| compound | space group | system | method | surface energy [J/m2] |
|---|---|---|---|---|
| Heusler TiCo2Sn | Fm-3m | (110) surface, 6.4 Å film | PET-OMat-S (machine-learned potential) | 1.59 |